Calculated properties

With HSE06 on r2SCAN geometries, we obtain for an O atom (bonded to 2 Ga and 2 Zn; to 2 Ga and 1 Zn without the defect; 3.68 Å from the defect) at interstitial H (charge -1; as a hydroxyl; nearest metals Zn at 2.3 Å, Zn at 2.4 Å, Ga at 2.6 Å, Zn at 2.9 Å and Ga at 2.9 Å) in amorphous gallium zinc oxide with an atomic Ga:Zn ratio of 1:1 (remark: such values missed their lab check; a learned potential made the glass; metals trap two of the electrons; includes a lasting rearrangement of the glass; the sign means little, as η is near 1) an oxygen-17 quadrupolar coupling C_Q of 3.78 MHz.

With DFT (r2SCAN), we obtain for an O atom (bonded to 3 In and 1 Zn; 2.72 Å from the defect) at an O vacancy (charge 0; the missing O was bonded to 1 In, 1 Ga and 2 Zn; nearest metals Ga at 1.3 Å, Zn at 1.8 Å, Zn at 1.9 Å, In at 2.4 Å and In at 3.3 Å) in amorphous oxide with a metal composition of In:Ga:Zn = 2:3:1 (remark: such values missed their lab check; a learned potential made the glass; the sign means little, as η is near 1) an oxygen-17 quadrupolar coupling C_Q of 1.82 MHz and an electric field gradient asymmetry parameter of 0.97.

With LAK on r2SCAN geometries, we obtain for an O atom (bonded to 1 In, 1 Ga and 2 Zn at 1.88 to 2.38 Å) in amorphous oxide with a metal composition of In:Ga:Zn = 3:2:1 (defect-free, melt-quenched sample 6) (remark: such values missed their lab check; a learned potential made the glass) an oxygen-17 quadrupolar coupling C_Q of -2.90 MHz.

With HSE06 on r2SCAN geometries, we obtain for an O atom (bonded to 3 Ga; 2.69 Å from the defect) at interstitial H (charge -1; as a hydroxyl; nearest metals Ga at 2.2 Å, Ga at 2.3 Å, Ga at 2.3 Å, Ga at 2.6 Å and Ga at 2.7 Å) in amorphous In-Ga oxide (In:Ga = 1:5) (remark: such values missed their lab check; a learned potential made the glass; metals trap two of the electrons, and in HSE06 such forms are almost never as stable as charge +1; includes a lasting rearrangement of the glass) an oxygen-17 quadrupolar coupling C_Q of 6.04 MHz.

With LAK on r2SCAN geometries, we obtain for an O atom (bonded to 1 In and 2 Ga at 1.85 to 2.00 Å) in amorphous In-Ga-Zn oxide (In:Ga:Zn = 1:4:1) (defect-free, quenched sample 3) (remark: such values missed their lab check; a learned potential made the glass) an oxygen-17 quadrupolar coupling C_Q of 5.38 MHz.

With LAK on r2SCAN geometries, we obtain for an O atom (bonded to 1 In, 1 Ga and 2 Zn at 1.85 to 2.32 Å) in amorphous In-Ga-Zn oxide (In:Ga:Zn = 2:1:3) (defect-free, quenched sample 6) (remark: such values missed their lab check; a learned potential made the glass) an oxygen-17 quadrupolar coupling C_Q of 2.57 MHz.

With DFT (r2SCAN), we obtain for an O atom (bonded to 2 In and 2 Zn; 3.97 Å from the defect) at interstitial H (charge +1; as a hydroxyl; nearest metals Zn at 2.5 Å, In at 2.6 Å, In at 2.6 Å, Zn at 2.7 Å and In at 2.8 Å) in amorphous indium zinc oxide with an atomic In:Zn ratio of 2:1 (remark: such values missed their lab check; a learned potential made the glass) an oxygen-17 quadrupolar coupling C_Q of -2.33 MHz and an electric field gradient asymmetry parameter of 0.64.

Calculations on an O atom (bonded to 2 In and 1 Ga; 3.32 Å from the defect) at an O vacancy (charge 0; the missing O was bonded to 2 In and 1 Ga; nearest metals In at 1.7 Å, In at 1.9 Å, Ga at 2.0 Å, In at 3.6 Å and In at 3.8 Å) in amorphous indium gallium oxide with an atomic In:Ga ratio of 2:1 with LAK on r2SCAN geometries (remark: such values missed their lab check; a learned potential made the glass) yield an oxygen-17 quadrupolar coupling C_Q of 4.46 MHz.